Calculated properties

| formula | case | method | remark | result |
|---|---|---|---|---|
| restructured form of amorphous SiO$_{2}$ with F | one impact of a neutral 25 eV Kr atom, 0° off-normal, 0 K slab, initial line of flight 0.56 Å from F (z = 1.4 Å) and 0.92 Å from Si (z = 2.3 Å), depth z positive into the slab from the outermost host atom | r²SCAN molecular dynamics | the slab is thin for this impact; one trajectory, not a mean; a learned potential made the glass | instantaneous penetration depth of the projectile at 1.3 fs -1.95 Å; instantaneous penetration depth of the projectile at 9.8 fs -1.30 Å; instantaneous penetration depth of the projectile at 18.5 fs -0.65 Å; instantaneous penetration depth of the projectile at 28 fs -0.01 Å; instantaneous penetration depth of the projectile at 41.2 fs 0.65 Å; instantaneous penetration depth of the projectile at 57.6 fs 1.25 Å |
| ($\bar{1}$11) surface of monoclinic HfO$_{2}$, hydroxylated with 2.3 terminal and 2.3 bridging OH groups per nm², after exchange of OH for F at 4.6 per nm² | recoil ejection of Hf from the surface, outward normal recoil of Hf (5 Hf-O, 2 Hf-F surface bonds, depth 1.19 Å below the top atom), cell area 1.31 nm², 0 K | r2SCAN | not checked against measurements | vertical dissociation energy for removing a neutral hafnium atom at fixed geometry 25.67 eV |